Simulation summary

Formula; System; Method; Remark; Result
gaseous InMe2(OH2); name: aquadimethylindium; binary-encounter-Bethe (BEB) theory on G0W0 levels//ωB97X-D3(BJ); not checked against measurements; "total electron impact ionisation cross-section at 8 eV 0.332 Å²; total electron impact ionisation cross-section at 10 eV 0.943 Å²; total electron impact ionisation cross-section at 12 eV 1.66 Å²; total electron impact ionisation cross-section at 15 eV 3.20 Å²; total electron impact ionisation cross-section at 20 eV 6.12 Å²; total electron impact ionisation cross-section at 30 eV 10.3 Å²"
gaseous Hf(NMe2)2(OMe); name: bis(dimethylamido)(methoxo)hafnium; binary-encounter-Bethe (BEB) theory on G0W0 levels//ωB97X-D3(BJ); not checked against measurements; "total electron impact ionisation cross-section at 8 eV 0.704 Å²; total electron impact ionisation cross-section at 10 eV 1.83 Å²; total electron impact ionisation cross-section at 12 eV 3.32 Å²; total electron impact ionisation cross-section at 15 eV 6.07 Å²; total electron impact ionisation cross-section at 20 eV 12.1 Å²; total electron impact ionisation cross-section at 30 eV 20.4 Å²"
gaseous ZnEt(NEt2); name: (diethylamido)(ethyl)zinc; binary-encounter-Bethe (BEB) theory on G0W0 levels//ωB97X-D3(BJ); not checked against measurements; "total electron impact ionisation cross-section at 8 eV 0.0700 Å²; total electron impact ionisation cross-section at 10 eV 0.536 Å²; total electron impact ionisation cross-section at 12 eV 1.24 Å²; total electron impact ionisation cross-section at 15 eV 3.56 Å²; total electron impact ionisation cross-section at 20 eV 8.46 Å²; total electron impact ionisation cross-section at 30 eV 15.7 Å²"
gaseous MoCp2(NH2); name: amidobis(cyclopentadienyl)molybdenum; binary-encounter-Bethe (BEB) theory on G0W0 levels//ωB97X-D3(BJ); not checked against measurements; "total electron impact ionisation cross-section at 8 eV 1.41 Å²; total electron impact ionisation cross-section at 10 eV 3.14 Å²; total electron impact ionisation cross-section at 12 eV 5.55 Å²; total electron impact ionisation cross-section at 15 eV 9.81 Å²; total electron impact ionisation cross-section at 20 eV 17.2 Å²; total electron impact ionisation cross-section at 30 eV 27.2 Å²"
gaseous HfCl(OMe); name: chloro(methoxo)hafnium; binary-encounter-Bethe (BEB) theory on G0W0 levels//ωB97X-D3(BJ); "not checked against measurements; the spin-orbit correction may lower a closed shell slightly too much"; "total electron impact ionisation cross-section at 8 eV 0.319 Å²; total electron impact ionisation cross-section at 10 eV 1.13 Å²; total electron impact ionisation cross-section at 12 eV 1.91 Å²; total electron impact ionisation cross-section at 15 eV 3.88 Å²; total electron impact ionisation cross-section at 20 eV 6.85 Å²; total electron impact ionisation cross-section at 30 eV 10.6 Å²"
gaseous HfOCl; name: chlorooxohafnium; binary-encounter-Bethe (BEB) theory on G0W0 levels//ωB97X-D3(BJ); not checked against measurements; "total electron impact ionisation cross-section at 8 eV 0.0113 Å²; total electron impact ionisation cross-section at 10 eV 0.348 Å²; total electron impact ionisation cross-section at 12 eV 0.784 Å²; total electron impact ionisation cross-section at 15 eV 2.42 Å²; total electron impact ionisation cross-section at 20 eV 4.81 Å²; total electron impact ionisation cross-section at 30 eV 7.62 Å²"
gaseous Cr(C2H4)(CO)5; name: pentacarbonyl(ethylene)chromium; binary-encounter-Bethe (BEB) theory on Hartree-Fock orbitals with an ωB97M-V threshold; "not checked against measurements; its ionization threshold is unsure"; "total electron impact ionisation cross-section at 8 eV 0.0358 Å²; total electron impact ionisation cross-section at 10 eV 0.411 Å²; total electron impact ionisation cross-section at 12 eV 0.991 Å²; total electron impact ionisation cross-section at 15 eV 1.99 Å²; total electron impact ionisation cross-section at 20 eV 4.84 Å²; total electron impact ionisation cross-section at 30 eV 11.4 Å²"
gaseous IrCp2; name: bis(cyclopentadienyl)iridium; binary-encounter-Bethe (BEB) theory on G0W0 levels//ωB97X-D3(BJ); not checked against measurements; "total electron impact ionisation cross-section at 8 eV 1.16 Å²; total electron impact ionisation cross-section at 10 eV 3.07 Å²; total electron impact ionisation cross-section at 12 eV 5.43 Å²; total electron impact ionisation cross-section at 15 eV 9.55 Å²; total electron impact ionisation cross-section at 20 eV 16.6 Å²; total electron impact ionisation cross-section at 30 eV 26.2 Å²"
gaseous LaMe2; name: dimethyllanthanum; binary-encounter-Bethe (BEB) theory on G0W0 levels//ωB97X-D3(BJ); not checked against measurements; "total electron impact ionisation cross-section at 8 eV 1.38 Å²; total electron impact ionisation cross-section at 10 eV 2.82 Å²; total electron impact ionisation cross-section at 12 eV 4.19 Å²; total electron impact ionisation cross-section at 15 eV 6.42 Å²; total electron impact ionisation cross-section at 20 eV 9.42 Å²; total electron impact ionisation cross-section at 30 eV 12.9 Å²"
gaseous ScBr; name: scandium monobromide; binary-encounter-Bethe (BEB) theory on G0W0 levels//ωB97X-D3(BJ); "not checked against measurements; a ground state's spin is unsure"; "total electron impact ionisation cross-section at 8 eV 0.452 Å²; total electron impact ionisation cross-section at 10 eV 1.13 Å²; total electron impact ionisation cross-section at 12 eV 2.46 Å²; total electron impact ionisation cross-section at 15 eV 4.42 Å²; total electron impact ionisation cross-section at 20 eV 6.63 Å²; total electron impact ionisation cross-section at 30 eV 8.83 Å²"
gaseous Rh(Me-amd)2; name: bis(N,N'-dimethylacetamidinato)rhodium; binary-encounter-Bethe (BEB) theory on Hartree-Fock orbitals with an ωB97M-V threshold; not checked against measurements; "total electron impact ionisation cross-section at 8 eV 0.167 Å²; total electron impact ionisation cross-section at 10 eV 1.07 Å²; total electron impact ionisation cross-section at 12 eV 2.40 Å²"